First-principles data

Crystal; Symmetry; Method; Result
TlCrTe2; P-3m1; r²SCAN+rVV10; "plasma frequency ωp 1.53 eV; r.m.s. Fermi speed 4.15 ×10⁵ m/s; ρ·λ 98.0 ×10⁻¹⁶ Ω m²; ωp,min 1.31 eV; ħω_p (max) 1.64 eV; resistivity × MFP along the best axis 79.1 ×10⁻¹⁶ Ω m²"
orthorhombic NaP5; No. 62; r2SCAN; "average volume of sodium atoms by Bader partitioning 10.1 Å3; average volume of phosphorus atoms by Bader partitioning 23.3 Å3"